Calculated properties

At the GFN1-xTB (tight binding) level, Ge7Si3 (space group R3m) (remark: doubtful: the gap is so narrow that the bands may be inverted) shows an electron band mass of 0.32 m₀.

At the DFT-PBE level, LuTaO4 (space group I-4m2) (remark: doubtful) shows an electron band mass of 0.51 m₀.

According to AM05, chalcopyrite ZnGeP₂ (space group No. 122) (under biaxial strain of -3% in the (001) plane) has an electron band mass of 0.32 m₀.

At the DFT-PBE level, tetragonal TaSbO₅ (space group No. 107) shows an electron band mass of 0.84 m₀.

At the DFT-PBEsol level, rhombohedral ordered AlP₀.₂₅As₀.₇₅ (space group No. 160) shows an electron band mass of 0.32 m₀.

At the DFT (LDA) level, gahnite (ZnAl₂O₄) shows an electron band mass of 0.35 m₀.

At the DFT (LDA) level, orthorhombic MgHf₂O₅ (space group No. 63) (pressurized to 2.5 GPa) shows an electron band mass of 1.53 m₀.

According to GFN1-xTB (tight binding), trigonal ordered W₀.₅Mo₀.₅S₁.₅Se₀.₅ (space group No. 156) (+2% biaxial strain in (0001), no Poisson relaxation) has an electron band mass of 0.89 m₀.

At the WC level, tetragonal Rb₂CaH₄ (space group No. 139) (under biaxial strain of -3% in the (110) plane) shows an electron band mass of 0.71 m₀.

According to PBE+D3(BJ), tetragonal ordered Mg₀.₅Zn₀.₅SnO₂ (space group No. 129) has an electron band mass of 0.41 m₀.

At the DFT-PBE level, rhombohedral NaCuClBr (space group No. 160) shows an electron band mass of 0.27 m₀.

Experimentally, unstrained Bi2Se3 (R-3m) has an electron mass of 0.16 m_e (density-of-states, from transport, extrapolated to band edge). According to PBE+D3(BJ), orthorhombic Bi₂Se₃ (space group No. 62) (under biaxial strain of +1% in the (100) plane) has an electron band mass of 0.42 m₀.

According to DFT-PBEsol, BaSrZr2O6 (space group P4/mmm) has an electron band mass of 0.47 m₀.

At the DFT-PBE level, Ba2YNbO6 (space group Fm-3m) shows an electron band mass of 0.62 m₀.

According to PBE+D3, trigonal ordered SnS₀.₅Se₁.₅ (space group No. 164) (under biaxial strain of -0.5% in the (0001) plane) has an electron band mass of 0.32 m₀.

At the DFT-PBEsol level, trigonal ordered Si₀.₅Ge₀.₅ (space group No. 164) (under uniaxial strain of -1.5% in the [0001] direction) shows an electron band mass of 0.24 m₀.